DFT results

DFT (r2SCAN) gives rhombohedral Y2CN (R-3m) a cell volume per atom of 15.6 Å^3/atom.